Simulation summary

SiH$_3$CH$_3$ adsorbed on Si-terminated PtSi(011) (b < a < c) precovered with 5.1 F nm⁻², A = 1.58 nm² by rev-vdW-DF2 (remark: it may split as it lands) => net QTAIM charge on the adsorbate 0.18 e, change in work function due to adsorption -0.55 eV, wavenumber of the stiffest harmonic adsorbate mode 3059 cm⁻¹
a-GaZnO (Ga:Zn = 1:5), Zn atom (bonded to 4 O; 2.79 Å from the defect) at interstitial H (charge -1; as H on metal; nearest metals Zn at 1.8 Å, Zn at 1.8 Å, Zn at 2.6 Å, Zn at 2.8 Å and Zn at 2.8 Å) by LAK on r²SCAN geometries (remark: such values missed their lab check; a learned potential made the glass; usually not the lowest form at this charge) => nuclear quadrupole coupling constant C_Q of ⁶⁷Zn -22.8 MHz
an intermediate of the gas-phase ligand exchange CuI + Al(C2H5)3 → Cu(C2H5) + Al(C2H5)2I, singlet, with both the old and the new bonds by ωB97X-D3(BJ) => aluminum–iodine distance for the bond that the reaction forms 2.83 Å, Mayer bond order of the Al–I bond formed in the reaction 0.40
amorphous indium gallium zinc oxide with an atomic ratio of In:Ga:Zn = 3:1:1, O atom (bonded to 2 In and 1 Ga; 2.99 Å from the defect) at an O vacancy holding one H (charge -1; as H on metal; the missing O was bonded to 3 In and 1 Zn; nearest metals In at 2.0 Å, Zn at 2.2 Å, In at 2.3 Å, In at 2.3 Å and Ga at 3.0 Å) by HSE06 on r²SCAN geometries (remark: such values missed their lab check; a learned potential made the glass; it may ionize in a larger cell; metals trap two of the electrons, and in HSE06 such forms are almost never as stable as charge +1; includes a lasting rearrangement of the glass) => oxygen-17 quadrupolar coupling C_Q 5.46 MHz
Ge–O bond scission by HF in water for GeH$_2$(GeH$_3$)–OH (a cluster model of Ge), explicit solvation by 3 further H2O, 1 mol dm⁻³ etchant, by an associative mechanism by ωB97M-V/C-PCM//B3LYP-D4 (remark: this method missed its lab check) => lg(k/s⁻¹) per bond from Eyring theory at 25 °C and c(etchant) = 1 mol/L 0.4
Co substituting for Ni at the Σ3 (111)[1-10] symmetric tilt grain boundary in CsCl-type NiAl, 7.04 solute atoms per nm² by GGA-PBEsol (remark: the functionals differ on the solute's moment) => Co solute magnetic moment 0.00 Bohr magnetons
dissociation of SiBrCl$_2$* into SiCl$_2$* and Br* on the Si-terminated HfSi(210) surface (lattice parameters b < c < a) by rev-vdW-DF2 => d$_{TS}$(Si-Br), breaking bond 2.98 Å, magnitude of the imaginary vibrational wavenumber at the saddle point, slab kept rigid 74 cm⁻¹, net adsorbate charge at the transition state from Bader analysis -0.92 e, ZPE correction to the forward barrier -0.01 eV
a-GaZnO (Ga:Zn = 1:1), Ga atom (bonded to 4 O at 1.82 to 1.90 Å) (the lower in coupling of 2 such), pristine, quenched model 6 by r²SCAN (remark: such values missed their lab check; a learned potential made the glass) => ⁷¹Ga QCC (C_Q) -13.6 MHz, EFG tensor asymmetry 0.59
amorphous indium gallium zinc oxide with an atomic ratio of In:Ga:Zn = 5:1:6, O atom (bonded to 2 In and 2 Zn; 3.71 Å from the defect) at interstitial H (charge +1; as a hydroxyl; nearest metals In at 2.6 Å, In at 2.7 Å, In at 2.7 Å, Zn at 2.9 Å and Ga at 2.9 Å) by r²SCAN (remark: such values missed their lab check; a learned potential made the glass; includes a lasting rearrangement of the glass) => oxygen-17 quadrupolar coupling C_Q 6.28 MHz, EFG tensor asymmetry 0.10
ordered Hf$_{0.5}$Zr$_{0.5}$O$_2$ (Pc, No. 7), Ga–Al defect pair ($\mathrm{Ga_{Hf}}$–$\mathrm{Al_{Hf}}$), polar orthorhombic phase, Hf and Zr in alternate (001) planes, charge -2, atom: Al with 6 O at 1.86 to 2.16 Å, part of the defect by r²SCAN ΔSCF (remark: such values missed their lab check, which had only other elements) => Al 2p BE shift referenced to the aluminum-on-hafnium defect with charge -1 -0.52 eV, initial-state component of the Al 2p XPS chemical shift, referenced to aluminum substituting for hafnium in the -1 charge state -0.55 eV, final-state relaxation contribution to the Al 2p BE shift (reference: Al on the Hf sublattice at charge -1) 0.03 eV
tetragonal ordered In$_{0.5}$Al$_{0.5}$P (P-4m2, No. 115), B at the P position ($\mathrm{B_{P}}$) by DD-RSH-CAM => ZPL (e⁻ capture at q = -1) 1.24 eV, relaxation energy for electron capture in charge state -1 0.29 eV, mean phonon energy ħω for electron capture at q = -1 37 meV, lower-bound estimate of the Huang–Rhys parameter S for electron trapping in charge state -1 7.9, classical activation energy for non-radiative electron capture by a centre of charge -1 0.78 eV, peak emission energy E$_{em}$ for electron capture at charge -1 (if radiative) 0.95 eV
the reaction ScCp2Cl* → ScCpCl* + (Cp)* on Sc/Si-terminated ScSi(010) (axes c < a < b) by RPBE//rev-vdW-DF2 (remark: this method puts whole depositions too far uphill) => ΔE of reaction with adsorbates at infinite separation -0.26 eV